Within r2SCAN+rVV10, tetragonal (P42/nmc) ZrO2:Y with Y at a cation-site fraction of 6.25% and compensating V_O at an O-site fraction of 1.56% (in-plane cell vectors of the polar phase's (111) plane scaled by 0% biaxial strain, own orientation of lowest energy, one special quasi-random Zr30Y2O63 cell) is found to have a mean Born dynamical charge of Y of 3.99 e, a mean Born dynamical charge of Zr of 5.41 e and a mean Born dynamical charge of O of -2.70 e.